Computed values

Calculations on a bromine-for-fluorine substitution (BrF) in orthorhombic yttrium trifluoride (space group Pnma) (4c site, 3 Y and 8 F neighbors at an average distance of 2.63 Å) with DFT-r2SCAN yield a d_min(Br–F), q = +4 of 1.83 Å, a magnitude of the Br displacement from its lattice site for defect charge +4 of 1.24 Å, a d_min(Br–F), q = +2 of 1.96 Å, a magnitude of the Br displacement from its lattice site for defect charge +2 of 0.63 Å, a d_min(Br–Y), q = -3 of 2.67 Å and a magnitude of the Br displacement from its lattice site for defect charge -3 of 0.31 Å.